Calculated properties

Calculations on ZnHg2Cu3 (P-3m1) with mTASK yield a DOS within ~0.2 eV of EF of 0.210 states/eV per atom. Calculations on AlTlBi2 (I-42d) with DFT-LDA yield a DOS within ~0.2 eV of EF of 0.077 states/eV per atom. With r2SCAN+rVV10, we obtain for Ta2Mn3Be (R-3m) a DOS within ~0.2 eV of EF of 1.005 states/eV per atom. Calculations on Hf4NiZn (Cmmm) (using the Hf4PdZn cell parameters) with BLYP yield a DOS within ~0.2 eV of EF of 0.574 states/eV per atom.